DFT results

transition-state theory on rev-vdW-DF2//r2SCAN+rVV10 gives the reaction N-Zr(NMe2)3* + NH3 + NH3 → N-Zr(NH2)(NMe2)2* + HNMe2 + NH3 (co-reactant's ligand exchange; following N-H* + Zr(NMe2)4 → N-Zr(NMe2)3* + HNMe2; the grafted Zr is bonded to one NH and one NH2 of the surface) on β-Si₃N₄(0001) terminated with 6.0 NH₂ and 6.0 NH groups per nm² (computational cell spanning 1.50 nm^2) (remark: r2SCAN+rVV10 missed its lab check on barriers; the products lie above the transition state) a log_10 k(100 °C) for barrier crossing by the adsorbed reactant (k in s⁻¹) of 1.8, a log_10 k(200 °C) for barrier crossing by the adsorbed reactant (k in s⁻¹) of 3.8, a log_10 k(300 °C) for barrier crossing by the adsorbed reactant (k in s⁻¹) of 5.1 and a log_10 k(400 °C) for barrier crossing by the adsorbed reactant (k in s⁻¹) of 6.0.
transition-state theory on rev-vdW-DF2//r2SCAN+rVV10 predicts that the etch step (*O)3Si(OH) + HF(g) + H2O(g) → (*O)3SiF + H2O(g) + H2O(g) (HF replacing OH, with H2O as the proton's relay) on α-quartz SiO₂(101̄0) at 7.6 vicinal silanol groups/nm² (lateral cell size: 1.31 nm²) (remark: r2SCAN+rVV10 missed its lab check on barriers; the products lie above the transition state; the saddle may be that of another motion) has a log10 of the forward rate constant (s⁻¹) at 25 °C, starting from the adsorbed reactant of -8.9, a log10 of the forward rate constant (s⁻¹) at 250 °C, starting from the adsorbed reactant of 0.7 and a log10 of the forward rate constant (s⁻¹) at 600 °C, starting from the adsorbed reactant of 5.8.
transition-state theory on HSE06-D3(BJ)//r2SCAN+rVV10 with a ωB97M-V cluster correction predicts that the etch step (*Ge)(*GeH)GeCl2 → the surface without it + GeCl2(g) (GeCl2 leaving; once the site has reacted with 1 HCl) on hydrogen-terminated germanium (110) with one Ge-H bond per top-layer atom (lateral cell size: 1.36 nm²) (remark: r2SCAN+rVV10 missed its lab check on barriers) has a log (base 10) of the elementary rate constant for barrier crossing, in 1/s, at a temperature of 25 °C of -7.1, a log (base 10) of the elementary rate constant for barrier crossing, in 1/s, at a temperature of 250 °C of 2.0 and a log (base 10) of the elementary rate constant for barrier crossing, in 1/s, at a temperature of 600 °C of 6.9.